Simulation summary

crystal & space group & system & theory & remark & surface energy [J/m^2] \\
\hline
Cd$_{5}$Se$_{3}$Te$_{2}$ & #119 & (100) surface plane, thickness t = 6.6 Å & DFT-PBEsol & - & 0.33 \\
BeCd$_{2}$SeTe$_{2}$ & #119 & (100) surface plane, thickness t = 4.2 Å & DFT-PBEsol & - & 0.29 \\
Ti2VSn & P4/mmm & (110) surface, 7.0 Å film & DFT (LDA) & doubtful: it includes the strain energy of another functional's geometry & 1.86 \\
Ca3Cu2Al7 & C2/m & (100) surface, 9.0 Å film & SG4 & doubtful: it includes the strain energy of another functional's geometry & 1.16 \\
SrZnBiH & #156 & (11$\bar{2}$0) surface plane, thickness t = 13.5 Å & DFT-PBEsol & - & 0.61 \\
La2Rh2Pd & P4/mbm & (100) surface, 11.0 Å film & HISS & doubtful: it includes the strain energy of another functional's geometry & 1.01 \\
AlP$_{3}$ & #166 & (11$\bar{2}$0) surface plane, thickness t = 10.6 Å & DFT-HSE06 & doubtful: it includes the strain energy of another functional's geometry & 0.72 \\
BaSrCdPBi & #36 & (110) surface plane, thickness t = 13.3 Å & DFT-PBEsol & - & 0.72 \\
Sc$_{4}$Au$_{3}$Sn & #166 & (10$\bar{1}$0) surface plane, thickness t = 4.2 Å & PET-MAD-S 1.6 (machine-learned potential) & - & 1.27 \\
NaAuC$_{2}$ & #123 & (110) surface plane, thickness t = 7.9 Å & DFT-HSE06 & - & 0.15 \\
HfCuGe$_{2}$ & #129 & (101) surface plane, thickness t = 10.4 Å & MS-B86bl & doubtful: it includes the strain energy of another functional's geometry & 1.68 \\
Mg6In2Ga & P-62m & (10-10) surface, 6.9 Å film & HSEsol+SOC & doubtful: it includes the strain energy of another functional's geometry & 0.74 \\
AuAg$_{5}$ & #123 & (101) surface plane, thickness t = 11.2 Å & DFT-PBEsol & - & 1.18 \\
PtAuAg$_{2}$ & #187 & (11$\bar{2}$0) surface plane, thickness t = 5.6 Å & MACE-MPA-0 (machine-learned potential) & - & 1.08 \\
Sr$_{5}$Ca & #59 & (010) surface plane, thickness t = 12.5 Å & rev-vdW-DF2 & doubtful: it includes the strain energy of another functional's geometry & 0.47 \\
NiPt & #156 & (11$\bar{2}$0) surface plane, thickness t = 8.0 Å & MEAM (force field) & - & 2.02 \\
La2Rh2Ga & Cmce & (110) surface, 10.1 Å film & DFT-HSE06 & doubtful: it includes the strain energy of another functional's geometry & 1.12 \\
Cd$_{2}$OSe & #62 & (100) surface plane, thickness t = 15.0 Å & PBEsol+D3 & doubtful: it includes the strain energy of another functional's geometry & 0.75 \\
Sc$_{4}$Ge$_{2}$O & #139 & (100) surface plane, thickness t = 6.2 Å & DFT-PBEsol & - & 1.40 \\
AuSn$_{2}$Sb & #160 & (11$\bar{2}$0) surface plane, thickness t = 6.2 Å & DFT-HSE06 & doubtful: it includes the strain energy of another functional's geometry & 0.38 \\
CaMgZn2Al & I-4m2 & (100) surface, 6.3 Å film & DFT-r2SCAN & - & 1.00 \\
Au$_{3}$Cu$_{2}$Zn$_{3}$ & #189 & (10$\bar{1}$0) surface plane, thickness t = 6.0 Å & r²SCAN+SOC & doubtful: it includes the strain energy of another functional's geometry & 1.10 \\
ZrCuGa & #187 & (11$\bar{2}$0) surface plane, thickness t = 8.3 Å & DFT-PBEsol & doubtful: the cells may differ in a second way, such as a distortion that only some of them made, so their differences needn't come from the stated change & 2.08 \\
Sr8Ag & I4/mmm & (001) surface, 4.4 Å film & DFT-HSE06 & doubtful: it includes the strain energy of another functional's geometry & 0.34 \\